Simulation summary

| crystal | space group | system | functional | remark | result | measured |
|---|---|---|---|---|---|---|
| neodymium bromide (NdBr3) | Cmcm, No. 63 | temp. 300 K | r²SCAN+rVV10 | - | median mean free path of heat-carrying phonons 12 nm; median group speed of heat-conducting phonon modes 1.6 km s⁻¹; median phonon lifetime (heat-carrying modes) 7.8 ps | - |
| RbAu3S2 | P-3m1, No. 164 | temp. 300 K | r²SCAN+rVV10 | - | phonon thermal conductivity in the a direction inside one 100 nm grain 0.45 W/(m K); κL ∥ b (within one 100 nm grain) 0.45 W/(m K); intragranular κ_lat along the c axis (grain size 100 nm) 0.32 W/(m K) | - |
| C40 NbSi2 | P6222 | at 300 K | DFT-r2SCAN | metallic, and in good metals electrons carry most of the heat; the lattice part leaves out scattering by electrons, so may be too high | carrier thermal conductivity at room temperature according to the Wiedemann–Franz law 24 W/(m K); lattice thermal conductivity (kL) 24 W/(m K); lattice contribution to thermal conductivity in the isotopically pure limit 24 W/(m K); lattice thermal conductivity κL for 100 nm grains 13 W/(m K); lattice contribution to the thermal diffusivity 9.7 mm²/s; isochoric volumetric heat capacity 2.46 MJ/(m³ K); heat-capacity-weighted anharmonic phonon linewidth as a percentage of frequency 0.26 | thermal conductivity 16.6 W/(m K) (293 K) |
| Ag2AuAsS4 | I-4, No. 82 | - | r²SCAN with spin–orbit coupling | The undoped crystal's own electrons and holes change the coefficient by 10 μV/K or more up to 10¹⁸ per cm³ at 300 K, up to 10¹⁹ at 600 K and up to 10²⁰ at 900 K, and the second set's often at heavier doping and lower temperature too. Those values, of which some even have their sign reversed, hang on the gap, and on giving electrons and holes the same relaxation time. r2SCAN usually makes a gap too narrow. HSE06 gives these bands a gap of 0.83 eV | Seebeck coefficient S (undoped, DOS scattering, 300 K) -298 μV/K; Seebeck coefficient S (undoped, DOS scattering, 600 K) -125 μV/K; Seebeck coefficient S (undoped, DOS scattering, 900 K) -78 μV/K | - |
| Mg2SeS | I-42d | holes | HSE06 with spin–orbit coupling | - | 900 K Seebeck coefficient when doped to 1e+18 carriers per cubic centimeter 802 μV/K; 900 K Seebeck coefficient when doped to 1e+19 carriers per cubic centimeter 603 μV/K; 900 K Seebeck coefficient when doped to 1e+20 carriers per cubic centimeter 406 μV/K; 900 K Seebeck coefficient when doped to 1e+21 carriers per cubic centimeter 214 μV/K | - |
| germanium monoxide (GeO) | Pca21, No. 29 | - | r²SCAN+rVV10 and r²SCAN | signs depend on the cell's orientation | piezoelectric constant d15 7.5 pC/N; piezoelectric constant d24 -0.3 pC/N; piezoelectric constant d31 4.9 pC/N; piezoelectric constant d32 -4.3 pC/N; piezoelectric constant d33 2.3 pC/N | - |
| CaPt3P | P4/nmm | - | DFT-r2SCAN | - | resistivity temperature coefficient α at room temperature 0.35 % per K; 77 K resistivity 15 μΩ·cm; resistivity of a 8 nm nanowire along the most favorable of the three axes at room temperature 75 μΩ·cm; current-weighted carrier mean free path ℓ (300 K) 3.7 nm; Drude scattering time τ at room temperature 4.9 fs; carrier thermal conductivity at room temperature according to the Wiedemann–Franz law 10 W/(m K) | - |
| keutschite (AgCu2AsS4) | - | temp. 300 K | DFT-r2SCAN | - | frequency at 50% cumulative lattice thermal conductivity 31 cm⁻¹; frequency at 90% cumulative lattice thermal conductivity 89 cm⁻¹ | - |
| MoRu3 | P-6m2, No. 187 | - | DFT-r2SCAN | - | high-energy cut-off of the phonon spectrum 34 meV | - |
| TbSF | P4/nmm, No. 129 | valence-band holes | r²SCAN with spin–orbit coupling | - | maximum power factor divided by relaxation time at room temperature 7.5 ×10¹⁰ W/(m K² s); maximum power factor divided by relaxation time at 600 K 25 ×10¹⁰ W/(m K² s); maximum power factor divided by relaxation time at 900 K 49 ×10¹⁰ W/(m K² s) | - |
| germanium diselenide (GeSe2) | Ibam, No. 72 | - | r²SCAN and r²SCAN+rVV10 | - | maximum polar-mode LO frequency ωLO 315 cm⁻¹ | - |
| thomsenolite (NaCaAlF6·H2O) | - | - | DFT-r2SCAN | - | u_rms(Na) along a at 298 K 0.130 angstrom; Na rms displacement from equilibrium along b, ⟨u_b²⟩^(1/2), at 298 K 0.131 angstrom; rms vibrational amplitude of sodium in the c direction at 298 K 0.112 angstrom; u_rms(Ca) along a at 298 K 0.080 angstrom; Ca rms displacement from equilibrium along b, ⟨u_b²⟩^(1/2), at 298 K 0.084 angstrom; rms vibrational amplitude of calcium in the c direction at 298 K 0.084 angstrom | - |
| BaTe2 | Pnma | holes | HSE06 with spin–orbit coupling | - | maximum power factor divided by relaxation time at room temperature 12 ×10¹⁰ W/(m K² s); maximum power factor divided by relaxation time at 600 K 22 ×10¹⁰ W/(m K² s); maximum power factor divided by relaxation time at 900 K 27 ×10¹⁰ W/(m K² s) | - |
| Cu2In2TeS3 | C2, No. 5 | - | DFT-r2SCAN | - | elastic constant C46 0.4 GPa | - |
| Ba3Sb2O | Pbam, No. 55 | mobile electrons | HSE06 with spin–orbit coupling | - | 900 K Seebeck coefficient when doped to 1e+18 carriers per cubic centimeter -371 μV/K; 900 K Seebeck coefficient when doped to 1e+19 carriers per cubic centimeter -477 μV/K; 900 K Seebeck coefficient when doped to 1e+20 carriers per cubic centimeter -290 μV/K; 900 K Seebeck coefficient when doped to 1e+21 carriers per cubic centimeter -107 μV/K | - |
| Na2BaCuV2O8 | C2/c, No. 15 | - | DFT-r2SCAN | - | u_rms(Cu) along a at 298 K 0.089 angstrom; Cu rms displacement from equilibrium along b, ⟨u_b²⟩^(1/2), at 298 K 0.102 angstrom; rms vibrational amplitude of copper in the c direction at 298 K 0.085 angstrom; u_rms(V) along a at 298 K 0.079 angstrom; V rms displacement from equilibrium along b, ⟨u_b²⟩^(1/2), at 298 K 0.084 angstrom; rms vibrational amplitude of vanadium in the c direction at 298 K 0.078 angstrom | - |
| double perovskite Ba2CoReO6 | - | - | r²SCAN+U | - | 1D u_rms(Ba) at 0 K 0.035 angstrom; 1D u_rms(Co) at 0 K 0.041 angstrom; 1D u_rms(Re) at 0 K 0.027 angstrom; 1D u_rms(O) at 0 K 0.059 angstrom | - |
| NiAlCrO4 | P4122, No. 91 | temp. 600 K | r²SCAN+U | - | third-order anharmonic force in classically sampled thermal configurations as a percent of the harmonic force 20; four-phonon scattering as a percentage of all scattering of heat-carrying phonons 5; percentage contribution of tunneling to thermal conductivity 5 | - |
| LaAgSe2 | P21/c, No. 14 | temp. 300 K | r²SCAN+rVV10 | - | phonon thermal conductivity in the a direction inside one 100 nm grain 0.56 W/(m K); κL ∥ b (within one 100 nm grain) 0.82 W/(m K); intragranular κ_lat along the c axis (grain size 100 nm) 0.77 W/(m K) | - |
| SrSi6N8 | Imm2, No. 44 | temp. 600 K | DFT-r2SCAN | - | a-axis lattice thermal conductivity 6.5 W/(m K); b-axis lattice thermal conductivity 6.3 W/(m K); κph ∥ c 9.1 W/(m K) | - |
| GaSe2 | P-1, No. 2 | - | HSE06 with spin–orbit coupling | - | Seebeck coefficient S (undoped, DOS scattering, 900 K) -738 μV/K | - |
| Ba2DyBiO6 | Fm-3m, No. 225 | valence-band holes | DFT-HSE06 | - | maximum power factor divided by relaxation time at room temperature 58 ×10¹⁰ W/(m K² s); maximum power factor divided by relaxation time at 600 K 100 ×10¹⁰ W/(m K² s); maximum power factor divided by relaxation time at 900 K 120 ×10¹⁰ W/(m K² s) | - |
| PuF3 | P63/mmc | - | DFT-r2SCAN | - | distance to the convex hull 15 meV atom⁻¹; cohesive energy (E_coh) 5.65 eV atom⁻¹; density 9.57 g/cm3; SOC-corrected formation energy -4.141 eV atom⁻¹ | density 9.488 g/cm³; PuF3 (P-3c1): formation enthalpy -1585.7 kJ/mol (298 K) |
| BaBeSiO4 | Cm, No. 8 | mobile electrons | HSE06 with spin–orbit coupling | - | maximum power factor divided by relaxation time at room temperature 2.9 ×10¹⁰ W/(m K² s); maximum power factor divided by relaxation time at 600 K 7.9 ×10¹⁰ W/(m K² s); maximum power factor divided by relaxation time at 900 K 14 ×10¹⁰ W/(m K² s) | - |
| double perovskite Ba2LuNbO6 | - | - | DFT-r2SCAN | - | wavenumber of the most intense infrared band 521 cm⁻¹; integrated molar absorption coefficient of the strongest IR band 4607 km/mol; infrared intensity sum 12821 km/mol; maximum polar-mode LO frequency ωLO 698 cm⁻¹ | - |
| titanium niobium oxide (TiNb2O7) | Cm, No. 8 | - | DFT-r2SCAN | - | powder d_eff 4.71 pm/V; largest second-harmonic generation d coefficient for all-parallel polarisations 10.6 pm/V; Miller's rule coefficient Δ 0.059 pm/V | - |
| CuCr3(PO4)4 | Pm | at 600 K | r²SCAN+U | - | lattice thermal conductivity (kL) 5.3 W/(m K); lattice contribution to thermal conductivity in the isotopically pure limit 5.3 W/(m K); lattice thermal conductivity κL for 100 nm grains 3.8 W/(m K); lattice contribution to the thermal diffusivity 1.6 mm²/s; isochoric volumetric heat capacity 3.36 MJ/(m³ K); heat-capacity-weighted anharmonic phonon linewidth as a percentage of frequency 2.4 | - |
| Pb2CdUO6 | P21/c | electrons | r²SCAN with spin–orbit coupling | The undoped crystal's own electrons and holes change the coefficient by 10 μV/K or more up to 10¹⁸ per cm³ at 900 K, and the second set's often at heavier doping and lower temperature too. Those values hang on the gap, and on giving electrons and holes the same relaxation time. r2SCAN usually makes a gap too narrow. HSE06 gives these bands a gap of 2.98 eV; The electrons are so heavy that they may hop rather than move in bands, which the calculation assumes | maximum power factor divided by relaxation time at room temperature 3.7 ×10¹⁰ W/(m K² s); maximum power factor divided by relaxation time at 600 K 2.9 ×10¹⁰ W/(m K² s); maximum power factor divided by relaxation time at 900 K 2.2 ×10¹⁰ W/(m K² s) | - |
| NaHgF3 | P213, No. 198 | - | DFT-r2SCAN | - | distance to the convex hull 20 meV atom⁻¹; cohesive energy (E_coh) 2.96 eV atom⁻¹; density 6.11 g/cm3; SOC-corrected formation energy -2.117 eV atom⁻¹ | - |
| Ge2V2O7 | C2/c | - | r²SCAN+U and HSE06 | - | maximum polar-mode LO frequency ωLO 956 cm⁻¹ | - |
| La4As2O4S5 | P1 | - | DFT-r2SCAN | signs depend on the cell's orientation | electro-optic tensor element r11 -4.50 pm/V; electro-optic tensor element r13 -4.18 pm/V; electro-optic tensor element r22 -3.03 pm/V; electro-optic tensor element r51 -1.69 pm/V; electro-optic tensor element r63 1.66 pm/V; electro-optic tensor element r23 1.37 pm/V | - |
| AgAuP3 | C2/m | electrons | HSE06 with spin–orbit coupling | - | highest power factor normalised by the relaxation time at room temperature with a Seebeck coefficient of magnitude no less than 100 microvolts per K 3.5 ×10¹⁰ W/(m K² s); highest power factor normalised by the relaxation time at 600 K with a Seebeck coefficient of magnitude no less than 100 microvolts per K 9.3 ×10¹⁰ W/(m K² s); highest power factor normalised by the relaxation time at 900 K with a Seebeck coefficient of magnitude no less than 100 microvolts per K 33 ×10¹⁰ W/(m K² s) | - |